[B3LYP] rock-salt KF, under an applied pressure of 4 GPa: theoretical band gap = 9.02 eV; vs experimental value: KF (rocksalt, Fm-3m) at ambient pressure: band gap = 10.9 eV (80 K, direct, Γ15(3/2)-Γ1 interband threshold, optical absorption)
[MS2] tetragonal GaCu2BS4 (I-4): theoretical band gap = 2.13 eV
[PBE+D3] cubic double perovskite AlSr2SbO6: theoretical band gap = 1.61 eV
[HSE06@PBE] monoclinic MoW2S3Se3 (Cm), biaxial ε_∥ = +0.75%, (001) plane: theoretical band gap = 1.27 eV